| Compound | System | Method | Remark | Result |
|---|---|---|---|---|
| a-Al₂O₃ (7.2 OH/nm²) | trimethylamine adsorbed, 1.11 nm² cell, gas at 10 Pa | transition-state theory on r2SCAN+rVV10 | not checked against measurements; one patch of a glass that a learned potential made; the slab has a lower form | log₁₀ of the equilibrium fractional surface coverage of the undissociated molecule at 250 °C, reactions excluded -0.9 |
| amorphous Si₃N₄ with 4.3×10¹⁴ cm⁻² NH₂ and 4.3×10¹⁴ cm⁻² NH | MoO2Cl2 adsorbed on a full inhibitor layer of HCOOH (bound by HCOOH + NH2* → CHO2* + NH3; 4.3 per nm²), less one molecule per cell,, 1.16 nm² cell, gas at 10 Pa | transition-state theory on optB88-vdW//r2SCAN+rVV10 | not checked against measurements; one patch of a glass that a learned potential made; the slab has a lower form; with estimated vibrations | log₁₀ of the equilibrium fractional surface coverage of the undissociated molecule at 400 °C, reactions excluded -4.6 |
| bare Ru(0001) | tetrakis(dimethylamido)hafnium adsorbed on a full inhibitor layer of methoxytrimethylsilane (bound by SiMe3(OMe) → SiC4H11O* + ½ H2; 2.5 per nm²), 1.57 nm² cell, gas at 10 Pa | transition-state theory on rev-vdW-DF2//r2SCAN+rVV10 | not checked against measurements; with estimated vibrations | log₁₀ of the equilibrium fractional surface coverage of the undissociated molecule at 250 °C, reactions excluded -10.3 |
| model SiOCH: methylated a-SiO₂, 2.8 Si-CH₃ nm⁻², 1.4 OH nm⁻² | MoCl5 adsorbed on a full inhibitor layer of acetic acid (bound by AcOH + OH* → C2H3O2* + H2O; 0.7 per nm²), 1.45 nm² cell, gas at 10 Pa | transition-state theory on HSE06-D3(BJ)//r2SCAN+rVV10 | not checked against measurements; one patch of a glass that a learned potential made; the slab may have a lower form; with estimated vibrations | log₁₀ of the equilibrium fractional surface coverage of the undissociated molecule at 400 °C, reactions excluded -8.6 |